W₃MoN₄ (Pm)
functional: r2SCAN+SOC
density of states within about 0.2 eV of the Fermi level: 0.654 states/eV per atom

Ir₃Ga₂Al (P4/mmm)
functional: HSE06 hybrid DFT
density of states within about 0.2 eV of the Fermi level: 0.199 states/eV per atom
shear modulus (Hill average): 93.85 GPa
Young's modulus (Hill average): 250.4 GPa
elastic constant C11: 384.1 GPa
elastic constant C12: 187.0 GPa
elastic constant C13: 185.0 GPa

TaTiSi (I4/mmm)
functional: HSE06 hybrid DFT
density of states within about 0.2 eV of the Fermi level: 0.410 states/eV per atom

Nb₅Cr (Cmmm)
functional: r2SCAN-L
remark: doubtful: the average over energy may be far from the value at the Fermi level itself, and can even change the other way
density of states within about 0.2 eV of the Fermi level: 1.286 states/eV per atom